Within r2SCAN+rVV10 shifted to the HSE06 gap, Fr2FeS2 (space group Ibam) is found to have a refractive index in the long-wavelength limit of 2.13, an electronic dielectric constant of 4.53, a refractive index at a wavelength of 589 nm of 2.32, a long-wavelength refractive-index anisotropy of 0.342, a birefringence Δn at 589 nm of 0.638 and an energy at which direct absorption first reaches 1 per micrometre of 2.73 eV.
Within r2SCAN+U+rVV10 shifted to the HSE06 gap, Li₄VI₆F (space group #8) is found to have a refractive index in the long-wavelength limit of 2.06, an electronic dielectric constant of 4.24, a refractive index at a wavelength of 589 nm of 2.41, a long-wavelength refractive-index anisotropy of 0.040, a birefringence Δn at 589 nm of 0.360 and an energy at which direct absorption first reaches 1 per micrometre of 1.97 eV.
Within r2SCAN+U shifted to the HSE06 gap, CrP₂O₇ (space group #2) is found to have a refractive index in the long-wavelength limit of 1.70, an electronic dielectric constant of 2.87, a refractive index at a wavelength of 589 nm of 1.72, a long-wavelength refractive-index anisotropy of 0.083, a birefringence Δn at 589 nm of 0.090 and an Abbe coefficient of 46.
RbNa₂LaCl₆ (space group #146) was studied in r2SCAN+rVV10 shifted to the HSE06 gap, where its refractive index in the long-wavelength limit equals 1.61, its electronic dielectric constant equals 2.58, its refractive index at a wavelength of 589 nm equals 1.62, its long-wavelength refractive-index anisotropy equals 0.006, its birefringence Δn at 589 nm equals 0.006 and its Abbe coefficient equals 50.
Within r2SCAN shifted to the HSE06 gap, K₂MgBe₂Se₄ (space group #12) is found to have a refractive index in the long-wavelength limit of 2.16, an electronic dielectric constant of 4.67, a refractive index at a wavelength of 589 nm of 2.24, a long-wavelength refractive-index anisotropy of 0.054, a birefringence Δn at 589 nm of 0.063 and an Abbe coefficient of 20.
Tl3SmSb2Se6 (space group C2/m) was studied in r2SCAN+rVV10 shifted to the HSE06 gap, where its refractive index in the long-wavelength limit equals 3.72, its electronic dielectric constant equals 13.8, its refractive index at a wavelength of 589 nm equals 5.02, its long-wavelength refractive-index anisotropy equals 0.061, its birefringence Δn at 589 nm equals 0.135 and its energy at which direct absorption first reaches 1 per micrometre equals 1.57 eV.
K₂UMoO₆ (space group #139) was studied in r2SCAN+U shifted to the HSE06 gap, where its refractive index in the long-wavelength limit equals 2.48, its electronic dielectric constant equals 6.15, its refractive index at a wavelength of 589 nm equals 1.86, its energy at which direct absorption first reaches 1 per micrometre equals 1.62 eV, its calculated optical absorption onset relative to E_g equals 0.38 eV and its energy at which direct absorption first reaches 10 per micrometre equals 1.79 eV.
Within r2SCAN shifted to the HSE06 gap, Ba₃SrTa₂O₉ (space group #194) is found to have a refractive index in the long-wavelength limit of 1.92, an electronic dielectric constant of 3.69, a refractive index at a wavelength of 589 nm of 1.95, a long-wavelength refractive-index anisotropy of 0.050, a birefringence Δn at 589 nm of 0.054 and an Abbe coefficient of 40.
KZn₄P₃ (space group #166) was studied in r2SCAN shifted to the HSE06 gap, where its refractive index in the long-wavelength limit equals 3.02, its electronic dielectric constant equals 9.12, its refractive index at a wavelength of 589 nm equals 3.57, its long-wavelength refractive-index anisotropy equals 0.161, its birefringence Δn at 589 nm equals 0.326 and its energy at which direct absorption first reaches 1 per micrometre equals 2.21 eV.
Within r2SCAN shifted to the HSE06 gap + SOC, Pt(NH₃)₄Cl₂·4NH₃ (space group #14) is found to have a refractive index in the long-wavelength limit of 1.60, an electronic dielectric constant of 2.56, a refractive index at a wavelength of 589 nm of 1.62, a long-wavelength refractive-index anisotropy of 0.005, a birefringence Δn at 589 nm of 0.004 and an Abbe coefficient of 48.
beta-ferric molybdate was studied in r2SCAN+U shifted to the HSE06 gap, where its refractive index in the long-wavelength limit equals 1.98, its electronic dielectric constant equals 3.91, its refractive index at a wavelength of 589 nm equals 2.05, its long-wavelength refractive-index anisotropy equals 0.017, its birefringence Δn at 589 nm equals 0.021 and its Abbe coefficient equals 18.
Within r2SCAN shifted to the HSE06 gap + SOC, Pb₂SICl (space group #156) is found to have a refractive index in the long-wavelength limit of 2.63, an electronic dielectric constant of 6.91, a refractive index at a wavelength of 589 nm of 3.00, a long-wavelength refractive-index anisotropy of 0.030, a birefringence Δn at 589 nm of 0.055 and an energy at which direct absorption first reaches 1 per micrometre of 2.28 eV.
FrCuH₄ (space group #12) was studied in r2SCAN shifted to the HSE06 gap, where its refractive index in the long-wavelength limit equals 1.76, its electronic dielectric constant equals 3.10, its refractive index at a wavelength of 589 nm equals 1.83, its long-wavelength refractive-index anisotropy equals 0.043, its birefringence Δn at 589 nm equals 0.040 and its Abbe coefficient equals 12.
Within r2SCAN+rVV10 shifted to the HSE06 gap, NdYCl₃ (space group #12) is found to have a refractive index in the long-wavelength limit of 2.76, an electronic dielectric constant of 7.64, a refractive index at a wavelength of 589 nm of 2.08, a long-wavelength refractive-index anisotropy of 0.342, a birefringence Δn at 589 nm of 1.068 and an energy at which direct absorption first reaches 1 per micrometre of 1.23 eV.
C₁₄H₇NaO₈ (space group #2) was studied in r2SCAN+rVV10 shifted to the HSE06 gap, where its refractive index in the long-wavelength limit equals 1.91, its electronic dielectric constant equals 3.64, its refractive index at a wavelength of 589 nm equals 2.04, its long-wavelength refractive-index anisotropy equals 0.542, its birefringence Δn at 589 nm equals 0.753 and its Abbe coefficient equals 6.2.
Zn₃Fe₂Al₄O₁₂ (space group #12) was studied in r2SCAN+U shifted to the HSE06 gap, where its refractive index in the long-wavelength limit equals 1.89, its electronic dielectric constant equals 3.58, its refractive index at a wavelength of 589 nm equals 1.93, its long-wavelength refractive-index anisotropy equals 0.059, its birefringence Δn at 589 nm equals 0.067 and its Abbe coefficient equals 28.
Within r2SCAN shifted to the HSE06 gap, BaLa₂O₄ (space group #227) is found to have a refractive index in the long-wavelength limit of 1.90, an electronic dielectric constant of 3.60, a refractive index at a wavelength of 589 nm of 1.94, an Abbe coefficient of 33, an energy at which direct absorption first reaches 1 per micrometre of 5.04 eV and a calculated optical absorption onset relative to E_g of 0.20 eV.
Mo₂(PO₄)(P₂O₇) (space group #5) was studied in r2SCAN+U shifted to the HSE06 gap, where its refractive index in the long-wavelength limit equals 1.86, its electronic dielectric constant equals 3.48, its refractive index at a wavelength of 589 nm equals 1.94, its long-wavelength refractive-index anisotropy equals 0.131, its birefringence Δn at 589 nm equals 0.633 and its energy at which direct absorption first reaches 1 per micrometre equals 1.38 eV.
Within r2SCAN shifted to the HSE06 gap, YbCN2 (space group Pnma) is found to have a refractive index in the long-wavelength limit of 2.30, an electronic dielectric constant of 5.29, a refractive index at a wavelength of 589 nm of 2.58, a long-wavelength refractive-index anisotropy of 0.427, a birefringence Δn at 589 nm of 0.495 and an energy at which direct absorption first reaches 1 per micrometre of 2.57 eV.
Within r2SCAN+rVV10 shifted to the HSE06 gap, Rb₂HgSnSe₄ (space group #121) is found to have a refractive index in the long-wavelength limit of 2.42, an electronic dielectric constant of 5.88, a refractive index at a wavelength of 589 nm of 2.67, a long-wavelength refractive-index anisotropy of 0.272, a birefringence Δn at 589 nm of 0.314 and an energy at which direct absorption first reaches 1 per micrometre of 2.48 eV.
SrGa₂O₄ (strontium gallate) (space group #14) was studied in r2SCAN shifted to the HSE06 gap, where its refractive index in the long-wavelength limit equals 1.75, its electronic dielectric constant equals 3.06, its refractive index at a wavelength of 589 nm equals 1.78, its long-wavelength refractive-index anisotropy equals 0.021, its birefringence Δn at 589 nm equals 0.022 and its Abbe coefficient equals 42.
NaTlCu2F8 (space group I422) was studied in r2SCAN shifted to the HSE06 gap, where its refractive index in the long-wavelength limit equals 1.60, its electronic dielectric constant equals 2.56, its refractive index at a wavelength of 589 nm equals 1.62, its long-wavelength refractive-index anisotropy equals 0.039, its birefringence Δn at 589 nm equals 0.045 and its Abbe coefficient equals 38.
CsNpTe₂ (space group #194) was studied in r2SCAN+rVV10 shifted to the HSE06 gap, where its refractive index in the long-wavelength limit equals 2.47, its electronic dielectric constant equals 6.10, its refractive index at a wavelength of 589 nm equals 2.93, its long-wavelength refractive-index anisotropy equals 0.306, its birefringence Δn at 589 nm equals 0.854 and its energy at which direct absorption first reaches 1 per micrometre equals 1.88 eV.
InSiS₃ (space group #12) was studied in r2SCAN+rVV10 shifted to the HSE06 gap, where its refractive index in the long-wavelength limit equals 2.58, its electronic dielectric constant equals 6.65, its refractive index at a wavelength of 589 nm equals 2.79, its long-wavelength refractive-index anisotropy equals 0.094, its birefringence Δn at 589 nm equals 0.196 and its energy at which direct absorption first reaches 1 per micrometre equals 2.72 eV.
Within r2SCAN+rVV10 shifted to the HSE06 gap, C7H14N4O5S (space group P1) is found to have a refractive index in the long-wavelength limit of 1.71, an electronic dielectric constant of 2.94, a refractive index at a wavelength of 589 nm of 1.74, a long-wavelength refractive-index anisotropy of 0.215, a birefringence Δn at 589 nm of 0.241 and an Abbe coefficient of 36.
LiAc4AuO8 (space group Cmmm) was studied in r2SCAN shifted to the HSE06 gap, where its refractive index in the long-wavelength limit equals 2.05, its electronic dielectric constant equals 4.19, its refractive index at a wavelength of 589 nm equals 2.09, its long-wavelength refractive-index anisotropy equals 0.130, its birefringence Δn at 589 nm equals 0.152 and its Abbe coefficient equals 29.
Within r2SCAN+U+rVV10 shifted to the HSE06 gap, C₁₀H₁₄MnO₁₂ (space group #15) is found to have a refractive index in the long-wavelength limit of 1.74, an electronic dielectric constant of 3.02, a refractive index at a wavelength of 589 nm of 1.79, a long-wavelength refractive-index anisotropy of 0.370, a birefringence Δn at 589 nm of 0.421 and an Abbe coefficient of 20.
Li₂EuGeSe₃S (space group #8) was studied in r2SCAN shifted to the HSE06 gap, where its refractive index in the long-wavelength limit equals 2.29, its electronic dielectric constant equals 5.25, its refractive index at a wavelength of 589 nm equals 2.52, its long-wavelength refractive-index anisotropy equals 0.061, its birefringence Δn at 589 nm equals 0.090 and its energy at which direct absorption first reaches 1 per micrometre equals 1.99 eV.
Within r2SCAN+U+rVV10 shifted to the HSE06 gap, PbVBr₄ (space group #12) is found to have a refractive index in the long-wavelength limit of 2.11, an electronic dielectric constant of 4.44, a refractive index at a wavelength of 589 nm of 2.19, a long-wavelength refractive-index anisotropy of 0.147, a birefringence Δn at 589 nm of 0.169 and an Abbe coefficient of 19.
C₁₆H₁₂Br₂CuN₄ (space group #2) was studied in r2SCAN+rVV10 shifted to the HSE06 gap, where its refractive index in the long-wavelength limit equals 1.89, its electronic dielectric constant equals 3.57, its refractive index at a wavelength of 589 nm equals 1.96, its long-wavelength refractive-index anisotropy equals 0.443, its birefringence Δn at 589 nm equals 0.497 and its Abbe coefficient equals 14.
CaMoO₃(SeO₃) (space group #2) was studied in r2SCAN shifted to the HSE06 gap, where its refractive index in the long-wavelength limit equals 2.08, its electronic dielectric constant equals 4.32, its refractive index at a wavelength of 589 nm equals 2.15, its long-wavelength refractive-index anisotropy equals 0.131, its birefringence Δn at 589 nm equals 0.162 and its Abbe coefficient equals 21.
C₁₇H₁₅NO₅ (space group #2) was studied in r2SCAN+rVV10 shifted to the HSE06 gap, where its refractive index in the long-wavelength limit equals 1.76, its electronic dielectric constant equals 3.11, its refractive index at a wavelength of 589 nm equals 1.83, its long-wavelength refractive-index anisotropy equals 0.346, its birefringence Δn at 589 nm equals 0.453 and its Abbe coefficient equals 13.